When a Ga atom (neighbours O at 1.78, 1.84, 1.92 and 1.93 Å; nearest metal Ga at 2.73 Å; 2.01 Å from the defect) at an O vacancy (charge +2; the missing O was bonded to 1 Ga and 2 Zn; nearest metals Ga at 2.0 Å, Ga at 3.0 Å, Zn at 3.0 Å, Zn at 3.0 Å and Ga at 3.1 Å) in a-InGaZnO₄ model prepared by cooling at 270 K/ps is calculated with HSE06 ΔSCF on r2SCAN geometries (remark: not checked against measurements; a learned potential made the glass; includes a lasting rearrangement of the glass; without the cell's charged background, about 0.2 eV higher per unit of positive charge), the core-level Ga 2p binding-energy shift (relative to its element's mean in the defect-free film) is 0.82 eV. We ran PBE0-D3(BJ)//ωB97X-D3(BJ) on the gas-phase reaction e + IF₂ → IF + F⁺ + 2e (remark: not checked against measurements) and found that its thermochemical threshold energy at 0 K is 19.57 eV.